1. a-InGaZnO₄ model prepared by cooling at 270 K/ps, O atom (bonded to 1 In and 2 Ga; 3.08 Å from the defect) at an O vacancy holding one H (charge -1; as H on metal; the missing O was bonded to 2 In and 2 Zn; nearest metals Zn at 1.8 Å, In at 2.1 Å, Zn at 2.1 Å, In at 2.4 Å and Ga at 3.3 Å): HSE06 on r2SCAN geometries (remark: such values missed their lab check; a learned potential made the glass; it may ionize in a larger cell; metals trap two of the electrons, and in HSE06 such forms are almost never as stable as charge +1) quadrupole coupling C_Q of ¹⁷O 5.06 MHz